formula, symmetry, case, theory, remark, formation energy [eV]
MgCd2ZnS4, #160, "neutral Zn antisite on the Mg site, 32-site supercell, all Δμ = 0 relative to the elemental phases", r²SCAN, -, 1.4
La4IrSe2S, P2/m, "neutral S-on-Se antisite (site 2 of 2), 32-atom cell, from the pure elements", BLYP, doubtful: it includes the strain energy of another functional's geometry, -0.3